Calculated properties

- Ni2 Si3 Zr3(102) slab (Pnma), non-spin-polarized: r2SCAN surface energy 1.84 J/m^2
- Hf1 K2 O3 (Cmcm), He_{i}: r2SCAN net cell magnetic moment change ΔM for one added He atom 0.00 Bohr magnetons
- Mg4 Ni3 O9 Zn2 (Fm-3m): HSE06 (remark: the magnetic order is undecided) magnetic moment 0.04 μ_B/atom
- ordered Fe3Ge0.5Si0.5 (P-6m2): r2SCAN cell volume per atom 11.9 Å³ per atom
- Be3WN4 (P-43m): r²SCAN+rVV10 bulk modulus B0 201 GPa
- ordered Ge0.0625Si0.9375C (P3m1): r²SCAN+rVV10 shear modulus 199 GPa, Young's modulus 463 GPa
- Al1 Fe3 Zr2 (R-3m): r2SCAN E_f -0.29 eV per atom
- KAg2VO4 (I-42m): r²SCAN+rVV10 ρ 5.17 g cm⁻³, crystal binding energy relative to isolated atoms 4.59 eV per atom
- As3 Cs3 Mg2 Zn1 (C2/m): G₀W₀@r²SCAN calculated Eg (G0W0) 1.87 eV
- CsSc3S5 (C2/m): r²SCAN+rVV10 average surface energy of the equilibrium crystal shape 0.60 J/m^2, Wulff area ratio A_{hkl}/A_total for the dominant form 32 %, particle flatness (Wulff model) 1.14, Wulff shape elongation 1.01, sphericity of the Wulff shape 0.90, ΔEf (5 nm particle) -2.047 eV per atom
- MnIn2O4 (Imma): r²SCAN+U ρ 6.31 g cm⁻³, Fermi-level density of states 0.036 per eV per atom
- Cu1 Se7 Si1 Y3 (P63): DD-r²SCANH with spin-orbit coupling calculated bandgap energy 2.52 eV
- ordered Cd0.5Zn0.5BeTe2 (P21): a search for surface states (r²SCAN+rVV10) (remark: may differ on a face or cut of like energy) calculated energy depth to which empty surface states extend into the bandgap 0.00 eV, calculated extent of occupied surface states into the band gap 0.00 eV, calculated total extent of surface states into the band gap 0.00 eV
- As1 Bi1 Ni1 O5 (P-1): HSE06 E_f -1.37 eV per atom
- Ag2 Al2 C1 Ga1(01-15) slab (P-3m1), slab: large: RPBE oxygen adsorption energy calculated with the RPBE functional -0.78 eV
- alpha-LiGaO2 (R-3m), interstitial H: the study of a defect in HSE06 (on r²SCAN+rVV10's structures) HSE06 donor level of Hi below the conduction band minimum 0.80 eV, HSE06 acceptor ionisation energy of the defect, measured from the top of the valence band 5.20 eV, deepest defect level from the nearest band edge (HSE06) 0.80 eV
- Al1 Sc1 (P4mm), neutral V_{Sc}: r2SCAN M_tot(with vacancy) − M_tot(pristine) 0.33 Bohr magnetons
- Se8O15 (C2): r2SCAN cell volume per atom 15.7 Å³ per atom
- Cd6 S4 Se4 Sn1 (P-42m): r²SCAN+rVV10 E_f -0.69 eV per atom
- TaRuAs (F-43m), elements: metals: r2SCAN minimum swap energy ΔE_swap over pairs of unlike atoms 3.28 eV
- In3 Pd4 Sb5 (P-43m): r2SCAN shear modulus 18 GPa, Young's modulus 50 GPa
- Ca3 Cd1 O4 (Pm-3m): HSE06 calculated lowest direct bandgap 3.46 eV, calculated Eg (with SOC) 2.61 eV, ρ 4.54 g cm⁻³, formation energy ΔEcp relative to the most competing phases 1 meV per atom
- Gd1 S36 W17 (P-6m2): r²SCAN+rVV10 magnetic moment 0.00 μ_B/atom
- Nb1 Te2 (R-3c): rev-vdW-DF2 magnetic moment 0.00 μ_B/atom